Simulation summary

- InAgAu₂Co(112̄0) [P3m1, no. 156], 4.3 Å film: HISS (remark: doubtful: it includes the strain energy of another functional's geometry) surface energy 0.8 J/m2
- Ga₂SrSi₂(112̄0) [P3̄m1, no. 164], 8.4 Å film: r²SCAN surface energy 0.7 J/m2
- RhMoZr₆(100) [I4/mmm, no. 139], 11.6 Å film: r²SCAN surface energy 1.7 J/m2
- CdO(0001) [P6₃/mmc, no. 194], 9.5 Å film: LDA (remark: doubtful: it includes the strain energy of another functional's geometry) surface energy 0.9 J/m2; vs experimental value: CdO (Fm-3m): mean surface energy = 0.5 J/m² (rough surface enthalpy from heat of dissolution of powder, heat of solution calorimetry)
- Ta2Pd [Fmmm], (001) surface, 12.8 Å film: PBEsol surface energy 3.5 J/m2
- Ga₃CuBa(100) [I4mm, no. 107], 8.8 Å film: r2SCAN+D3(BJ)-ATM surface energy 1.0 J/m2
- Al₂In₃P₃Sb₂(010) [Cm, no. 8], 6.3 Å film: HSEsol (remark: doubtful: it includes the strain energy of another functional's geometry) surface energy 0.7 J/m2
- La2Cu2O5 [C2/m], (100) surface, 6.1 Å film: SevenNet-0 (machine-learned potential) surface energy 0.5 J/m2
- AuPt₅V₄(101) [P4/mmm, no. 123], 10.7 Å film: PBEsol surface energy 2.6 J/m2
- InBa₂O₄(001) [I4/mmm, no. 139], 6.6 Å film: SG4 (remark: doubtful: it includes the strain energy of another functional's geometry) surface energy 0.5 J/m2
- SnPbSTe(110) [P2₁/m, no. 11], 11.0 Å film: PBEsol surface energy 0.3 J/m2
- MoTi₂Sb(110) [P4/mmm, no. 123], 4.8 Å film: HISS (remark: doubtful: it includes the strain energy of another functional's geometry) surface energy 1.4 J/m2